First-principles data

formula, space group, system, method, remark, result
SiC, "P6_3mc, no. 186", "V substituting for Si at an a-type threading edge dislocation (TED), 4H polytype, b = 1/3⟨11-20⟩, line direction [0001], slip plane (1-100), lowest-energy core found, defect spacing 10.1 Å along the line", HSE06 on r2SCAN geometries, the same calculation in r2SCAN missed its lab check in Si; may not be converged with the cell's size; a better reconstructed core would probably bind less, "defect–dislocation interaction energy, attraction counted as positive, Fermi energy 0.97 eV above the valence band edge 2.31 eV; defect–dislocation interaction energy, attraction counted as positive, Fermi energy 1.89 eV above the valence band edge 2.76 eV"
CHCNH adsorbate on Al/Cu-terminated η2-CuAl(001) slab (axes b < c < a), -, -, rev-vdW-DF2, -, nearest-neighbour C_ads–Al_surf distance 2.07 Å; nearest-neighbour N_ads–Al_surf distance 2.00 Å; d(C–H) in the adsorbate 1.09 Å; d_C–C of the adsorbed species 1.28 Å; d(C–N) in the adsorbate 1.27 Å; d(N–H) in the adsorbate 1.03 Å
bare Ir(111), -, "band of the rock of CH3 bonded to Si (the highest in wavenumber of 3 such; 3 modes per cell) at the reacting site before the step SiMe3* → SiMe2* + Me* (earlier: SiMe3(NMe2) dissociates at its bond to NMe2), 1.0 nm² cell", PBEsol, not checked against measurements, IR intensity per cell with the field normal to the surface 47 km/mol
FE Hf0.5Zr0.5O2(111) (Pca2_1) between (111)-oriented platinum plates with no voltage across them, -, "6 cation planes thick, ordered alloy, fcc Pt strained to fit the film, abrupt single-domain model, polarization counted from cubic fluorite, with 1/2 N added for each outermost cation at its top interface, polarized toward the top interface", TASK on r2SCAN+rVV10 geometries, not checked against measurements; an electrode reconstructed, internal electric field along the film normal (positive along the polarization) -2.3 MV/cm
"SiO2 (amorphous, surface OH: 4.1 nm⁻²)", -, "band of the bend of OH bonded to Si (the 2nd highest in wavenumber of 3 such; one mode per cell) at the reacting site before the step O-H* + SiH3(NiPr2) → O-SiH3* + HNiPr2, 1.5 nm² per periodic cell", rev-vdW-DF2, "not checked against measurements; one small patch, and a learned potential made the glass", IR intensity per cell with the field normal to the surface 0.0 km/mol
elementary step Si2H6* + Cl* ⟶ SiH3SiH2* + HCl* on Cl-precovered Mo(321) at 7.2 Cl per nm², -, slab cell with a surface area of 1.11 nm², r2SCAN+rVV10//rev-vdW-DF2, "not checked against measurements; the layer rearranges into a higher form than its reference, and a lower one may exist; an adsorbed state may be short-lived; it may split as it lands; an adsorbate has partly split", "surface reaction energy ΔE, each adsorbate in its own cell 0.66 eV"
"hydroxylated anatase TiO2(001), with 4.7 terminal OH per nm²", -, "C atom (bonded to 2 H, C and Si) of intact adsorbed Si(nPr)(OMe)3, coverage 0.78 per nm²", r2SCAN ΔSCF on r2SCAN+rVV10 geometries, "its lab check passed, but had no case like this; the real surface's full reconstruction is left out", binding energy Eb of the carbon 1s level with respect to the vacuum level of the surface without adsorbates (calibrated to one measured line) 289.48 eV
beta-Ga2O3, -, "Li_Ga–S_O, charge +1, spin 1/2, on the Ga site with 4 O at a mean 1.84 Å and the O site with 3 Ga at a mean 1.91 Å, about C1 symmetry, nucleus: Li with 4 O at 1.79 to 2.22 Å, 1 S at 2.47 Å and 1 Ga at 2.50 Å, part of the defect, 2.47 Å from the atom with the most spin", PBEsol on HSE06 geometries, this charge is never the stable one, ⁷Li Fermi contact coupling A_iso -0.77 MHz; ⁷Li dipolar hyperfine coupling T (A∥ = a_iso + 2T) 0.95 MHz; CQ(⁷Li) 0.31 MHz; Voronoi atomic spin population ρ 0.000 electrons
Ru, "P6_3/mmc, no. 194", "(0001) cleavage with Ta replacing Ru atoms at the fracture plane, Ta areal density 15.79 nm⁻², i.e. 1 per 2D primitive cell, uncharged cell, interlayer spacing 2.13 Å at the cut", r2SCAN, this method missed its lab check; may be of another magnetic state, "E_seg per Ta atom (bulk → relaxed cleavage surface, negative values weaken cohesion) 0.05 eV; relative shift of the relaxed separation work from the pure-crystal value 2.2 %"
"freestanding (111)-oriented ZrO2 thin film 6 cation layers thick, cut from the ferroelectric orthorhombic Pca2_1 phase", -, "P along [001], 1×2 supercell, 2 each of OH⁻ on the (+) polar surface and H⁺ on the (−) polar surface, Zr-site doping with 2 Y plus 1 O vacancy per 92 Å² supercell, Y in cation layer 1 counted from the (−) surface", r2SCAN on r2SCAN+rVV10 geometries, the same calculation in r2SCAN+rVV10 missed its lab check; includes a lasting rearrangement of the host, yttrium segregation energy with respect to the slab center (negative values favor segregation) -1.111 eV per Y
amorphous In-Ga-Zn-O (In:Ga:Zn = 3:2:1), -, metal with a share of the trapped electrons at an O vacancy (charge 0), r2SCAN ΔSCF, not checked against measurements; a learned potential made the glass, "Zn 2p core-level shift (CLS) averaged over 5 Zn sites and referenced to the mean Zn binding energy in the defect-free film 0.13 eV; minimum Zn 2p core-level shift (CLS) across 5 Zn sites, referenced to the mean Zn binding energy in the defect-free film -0.16 eV; Zn 2p core-level binding energy shift relative to the Zn average in the defect-free film (maximum over 5 sites where the atom is Zn) 0.39 eV; intersite spread in the chemical shift of the Zn 2p photoelectron binding energy (1σ, restricted to the 5 sites where that atom is Zn) 0.23 eV"
a regular Si atom (as a self-trapping site) near the interface of La-doped HfO2/SiO2 on Si(001), -, "0.3 Å into the amorphous HfO2 from interface 3, the second interface of SiO2 with HfO2, at a site bonded to 5 O, Fermi level at the VBM of Si", HISS, one site in one model; a lower state of another sort isn't counted; not checked against measurements, formation energy of the 0 charge state from the as-built neutral site 0.00 eV
non-crystalline Ga-Zn oxide of metal composition Ga:Zn = 1:2, -, "O atom (bonded to 2 Ga and 1 Zn; 2.92 Å from the defect) at interstitial H (charge -1; as H on metal; nearest metals Zn at 1.6 Å, Zn at 1.7 Å, Ga at 2.5 Å, Zn at 2.9 Å and Zn at 2.9 Å)", HSE06 on r2SCAN geometries, such values missed their lab check; a learned potential made the glass; usually not the lowest form at this charge; includes a lasting rearrangement of the glass, ¹⁷O quadrupolar coupling constant C_Q 5.58 MHz
diamond cubic Si, Fd-3m, "Bi on Si's site next to a vacancy of Si, charge -1, spin 1, about C3v symmetry, nucleus: Bi with 3 Si at 2.71 Å, part of the defect, 3.27 Å from the atom with the most spin", r2SCAN on HSE06 geometries, "rough, as it's sensitive to the k-mesh; the isotropic part lacks core polarization", ²⁰⁹Bi isotropic hyperfine parameter a 187 MHz; anisotropic ²⁰⁹Bi hyperfine constant b (A∥ = a + 2b) 4.07 MHz
(V_O + H) complex near the interface of an amorphous Al2O3 layer on SnO(001), -, "within non-crystalline Al2O3, 1.1 Å from interface no. 1", r2SCAN+rVV10, one site in one model; a nearby site is lower; a lower state of another sort isn't counted; not checked against measurements, "energy of reaction for passivation, with the atomic chemical potential fixed by H2 molecules and EF at the centre of the SnO band gap (negative if energy is released) -0.99 eV"
BN, "F-43m, no. 216", "Be_B–V_N, charge -1, spin 1/2, about Cs symmetry, nucleus: N with 4 B at 1.54 to 1.56 Å, 1.54 Å from the atom with the most spin, mean of 2 alike", HSE06, -, Np↑ − Np↓ in the atom's PAW sphere 0.005 electrons
"layered hexagonal ZnO with Al donors on 12.5% of the cation sublattice and compensating metal-site vacancies on 6.25% of it, flat layers imposed", -, "cell and ions relaxed to zero stress, single Zn39Al6O48 SQS cell", LDA, -, lattice constant a 3.346 Å; cell parameter c 4.362 Å
Nb4N3, "I4/mmm, no. 139", "point defect O_i, energetically preferred kick-out site, O on the N site with the N atom pushed off-lattice, O coordinated by 6 Nb", r2SCAN, -, partial charge on oxygen from Bader analysis -1.42 e; QTAIM atomic basin volume of O 10.0 Å^3
Co adatom on freestanding monolayer 1T-HfS2, -, -, rev-vdW-DF2, "a shallow level, mostly set by the cell's size; depends on the cell's size; such values missed their lab check", trap level Et − Ev (+1/0) 0.62 eV; trap depth Ec − Et (+1/0) 0.61 eV; (+1/0) charge transition level relative to the vacuum level -5.90 eV
Al-for-Si substitution at the Σ9 (221)[1-10] STGB of fluorite-structured CoSi2, -, number of solute atoms per unit GB area = 0.79 nm⁻², PBEsol + Landauer transport, the same calculation in r2SCAN missed its lab check on pure metals' clean boundaries; may not be converged, additional specific resistance due to the solute -0.080 fΩ m²; areal resistance 1.81 fΩ m²; mean electron reflection probability 59.8 %; Landauer conductance per unit area 0.3299 ×10¹⁵ S/m²
Ga–P oxidation by H2O2(aq) in GaP modeled as the GaCl2(H2O)-PH2 cluster, -, "with 3 extra water molecules treated explicitly, 1 mol L⁻¹ etchant, oxidation via a multistep mechanism", ωB97M-V/SMD//B3LYP-D4, "this method missed its lab check; B3LYP-D4 and ωB97M-V disagree, so the saddle may be misplaced; probably too high, as this functional overestimates saddles with a long O-O bond; the metal has fewer neighbors than in many solids, so may react far more easily than its film; the metal may hold too few waters; ωB97M-V's barriers on metals are below measured ones", ΔG‡ component at 25 °C from the electronic energy in vacuum -54.1 kJ/mol; implicit solvation contribution to the free energy barrier at 25 °C 105.3 kJ/mol; zero-point energy contribution to the Gibbs free energy of activation at 25 °C -5.5 kJ/mol
zincblende ZnS, "F-43m, no. 216", point defect Te_S, DD-RSH-CAM, -, most positive thermodynamically stable charge state 1 e; lowest stable defect charge state 0.00 e
"BCl3 on unpassivated, bare Au(111)", -, "not dissociated, surface concentration 0.86E14 cm-2", r2SCAN+rVV10, the real surface's reconstruction is left out, "E_def,surf 0.00 eV; adsorbate strain energy (distortion/interaction analysis) 0.00 eV; adsorbate-slab interaction energy, excluding deformation energies -0.52 eV; non-local van der Waals contribution to the adsorption energy -0.37 eV; ZPE change on adsorption 0.01 eV; maximum harmonic frequency of the adsorbate 932 cm^-1"
Ge, -, "point defect Pd_Ge, total spin moment of 0 μB in the 0 charge state and 1 μB in the -1 charge state", DD-r2SCAN, the spin is unsure, mass-weighted atomic displacement between the relaxed 0 and -1 charge states 5.09 amu^½ Å; largest atomic displacement between the 0 and -1 charge states 0.19 Å